Simulation summary

| Formula | Symmetry | System | Theory | Remark | Result |
|---|---|---|---|---|---|
| AsCu$_{3}$KPRb$_{2}$ | #160 | - | r2SCAN meta-GGA | - | harmonic mean of the directional hole effective masses 1.155 m_e |
| ordered Mg$_{0.75}$Zn$_{0.25}$Se$_{0.5}$Te$_{0.5}$ | #25 | - | DFT-LDA | doubtful | harmonic mean of the directional hole effective masses 0.356 m_e |
| ordered CuAl$_{0.5}$In$_{0.5}$Br$_{4}$ | #5 | (1,1) superlattice | DFT (PBEsol) | doubtful | harmonic mean of the directional hole effective masses 2.427 m_e |
| ordered Mg$_{0.5}$Zn$_{0.5}$S$_{0.5}$Se$_{0.25}$Te$_{0.25}$ | #6 | (2,2) superlattice | r2SCAN meta-GGA | - | harmonic mean of the directional hole effective masses 0.577 m_e |
| SnGeSi6 | I-4 | 1 + 1 superlattice | r2SCAN meta-GGA | - | harmonic mean of the directional hole effective masses 0.190 m_e |
| LaScAg2Cd2P4 | P3m1 | 2 + 2 superlattice | DFT (PBEsol) | - | harmonic mean of the directional hole effective masses 0.176 m_e |
| GaBiSe | C2/m | - | MS0 | - | harmonic mean of the directional hole effective masses 0.168 m_e |
| ordered Mg$_{0.25}$Cd$_{0.25}$Zn$_{0.5}$Se | #25 | - | DFT (PBEsol) | - | harmonic mean of the directional hole effective masses 0.287 m_e |
| Hg$_{2}$InLiS$_{4}$ | #82 | - | TASK | - | harmonic mean of the directional hole effective masses 0.515 m_e |
| ordered AgAl$_{0.5}$Ga$_{0.5}$O$_{2}$ | #166 | (2,2) superlattice | vdW-DF2 | doubtful | harmonic mean of the directional hole effective masses 0.836 m_e |
| AuCs$_{2}$CuSeTe | #12 | (2,2) superlattice | HSE06 hybrid DFT | - | harmonic mean of the directional hole effective masses 0.724 m_e |
| zircon-type GdO$_{4}$V | - | - | HISS | doubtful | harmonic mean of the directional hole effective masses 5.095 m_e |
| ordered LiLuPdSi$_{0.5}$Ge$_{0.5}$ | #156 | (3,3) superlattice | r2SCAN meta-GGA | - | harmonic mean of the directional hole effective masses 0.212 m_e |
| BiO$_{3}$Y | #156 | (1,1) superlattice | r2SCAN meta-GGA | - | harmonic mean of the directional hole effective masses 0.655 m_e; G$_{VRH}$ 42.23 GPa; E$_{VRH}$ 114.0 GPa; Poisson's ratio (Voigt–Reuss–Hill average) 0.350; longitudinal wave velocity of the polycrystalline aggregate 4.820 km s⁻¹; transverse sound velocity v$_{t}$ of the polycrystalline aggregate 2.314 km s⁻¹ |
| ordered Ba$_{0.5}$Sr$_{0.5}$CdBiH | #11 | (2,2) superlattice | r2SCAN meta-GGA | - | harmonic mean of the directional hole effective masses 0.324 m_e; median optical transition energy 3.078 eV |
| MgO$_{4}$Sr | #5 | - | TASK | - | harmonic mean of the directional hole effective masses 1.998 m_e |
| ordered In$_{0.25}$Al$_{0.5}$Ga$_{0.25}$As$_{0.25}$P$_{0.25}$Sb$_{0.5}$ | #1 | (1,1) superlattice | r2SCAN meta-GGA | - | harmonic mean of the directional hole effective masses 0.185 m_e |
| ordered Mg$_{0.75}$Zn$_{0.25}$S$_{0.5}$Te$_{0.5}$ | #25 | - | r2SCAN meta-GGA | doubtful | harmonic mean of the directional hole effective masses 0.641 m_e |
| ordered RbZnAs$_{0.5}$P$_{0.5}$ | #187 | (1,1) superlattice | optB88-vdW | - | harmonic mean of the directional hole effective masses 0.085 m_e; G$_{VRH}$ 23.79 GPa; E$_{VRH}$ 57.93 GPa; highest Gamma-point phonon wavenumber of the calculated cell 283.9 cm-1; Poisson's ratio (Voigt–Reuss–Hill average) 0.218; longitudinal wave velocity of the polycrystalline aggregate 4.040 km s⁻¹ |
| O$_{4}$SiTi | #141 | - | r2SCAN meta-GGA | - | harmonic mean of the directional hole effective masses 1.804 m_e |
| HInSe | #2 | - | r2SCAN+D3(BJ) | - | harmonic mean of the directional hole effective masses 2.034 m_e |
| AlPRb | #12 | - | r2SCAN meta-GGA | - | harmonic mean of the directional hole effective masses 0.484 m_e |
| BrClH$_{2}$O$_{2}$Sr$_{2}$ | #156 | - | TASK | - | harmonic mean of the directional hole effective masses 1.738 m_e; median optical transition energy 12.38 eV |
| CdS$_{3}$Se$_{3}$Zn$_{5}$ | #146 | (1,1) superlattice | DFT (PBEsol) | - | harmonic mean of the directional hole effective masses 0.300 m_e |